Computed values

compound & system & method & remark & result \\
\hline
one Fe atom on free-standing monolayer 1H-MoS2 with two S vacancies, one in each face and as close as they can be & where it lands & r2SCAN+rVV10 & - & net atomic charge of Fe from Bader analysis 0.44 e; Hirshfeld magnetic moment of Fe 3.02 μB; total magnetisation 2 μB; shortest Fe–Mo distance d$_{min}$ 2.47 angstrom \\
CH$_3$O adsorbed on Ni/Si-terminated NiSi(111) & cell cross-section 1.16 nm^2 & rev-vdW-DF2 & the surface itself rearranges; may be far too high, as forms that rebuild the surface were set aside & electron work function at a surface coverage of 11.2 nm⁻² 2.89 eV; adsorbate Bader charge, averaged over the adlayer, at 11.2 adsorbates/nm² -0.81 e \\
H interstitial in an amorphous In-Ga mixed oxide (In:Ga = 3:1 by moles of metal) & 180-atom model no. 3, E$_F$ = E$_{CBM}$, chemical potential from ½H$_2$ & DD-PBE0 & a learned potential made the glass; not checked against measurements & ΔE$_f$ of the most stable configuration among the sites, q = +1 -1.05 eV; formation energy at the energetically preferred site for net charge -1, taking only the hydride form for the -1 state 0.90 eV; lowest formation energy over all sites for a hydroxyl next to two trapped electrons at charge -1 0.34 eV \\
the reaction SiF2I2* → SiF2I* + I* on Ni-terminated δ-Ni2Si(100) (axes b < a < c) & - & rev-vdW-DF2 & not checked against measurements; a bond is so stretched that an adsorbate may be little more than its pieces & reaction energy at infinite separation of the adsorbed species -1.98 eV \\
bare Cu2O(111) & ordered monolayer of the thiol C6HF5S (R-SH → RS* + H*, R = pentafluorophenyl, H* on a surface anion), 2.15 molecules per nm², 2 per cell & rev-vdW-DF2 & not checked against measurements; a non-stoichiometric surface may be more stable; includes a rearrangement of the surface & grafting energy per molecule from the vapour onto the ungrafted surface (favourable when negative) -2.26 eV; area-normalised energy of reaction between the uncoated substrate and the vapour (negative when exothermic) -4.9 eV/nm² \\
gas-phase ion-pair formation e⁻ + GaCl(NMe2)2 → Ga(NMe2)2⁺ + Cl⁻ + e⁻ & - & B2GP-PLYP-D3(BJ)//ωB97X-D3(BJ) & not checked against measurements & minimum energy thermochemically required for the reaction at 0 K 7.17 eV \\
a free-standing (111) film of 5 cation layers cut from non-polar orthorhombic (Pbcn) HfO2 & indexed on a 4.9 × 5.7 × 5.2 Å cell, at -3% biaxial strain, bare & r2SCAN+rVV10 & this method missed its lab check; the film left that phase as it relaxed, and what it became depends on the search & bulk-referenced out-of-plane strain between cation planes 1 and 2 (labeled from the surface, two-face average) -6.6 %; bulk-referenced out-of-plane strain between cation planes 2 and 3 (labeled from the surface, two-face average) -5.1 % \\
amorphous SiO$_2$ surface bearing 4.1 OH groups per nm² & reaction O-H* + Ru(EtCp)(NC4H4) → O-Ru(EtCp)* + pyrrole (Ru(EtCp)(NC4H4) = (ethylcyclopentadienyl)(pyrrolyl)ruthenium) at a full inhibitor layer of acetic acid (bound by AcOH + OH* → C2H3O2* + H2O; 3.4 per nm²), less one molecule per cell,, simulation cell cross-section 1.45 nm² & r2SCAN+rVV10 & one patch of a glass that a learned potential made; the slab has a lower form & reacting H···N separation at the transition state 1.04 angstrom; reacting Ru···O separation at the transition state 2.56 angstrom; reacting O···H separation at the transition state 1.74 angstrom; reacting Ru···N separation at the transition state 2.59 angstrom; transition-state Ru···C separation, minimum of 4 reacting pairs 2.22 angstrom; longest of 4 reacting Ru–C distances in the TS geometry 2.33 angstrom \\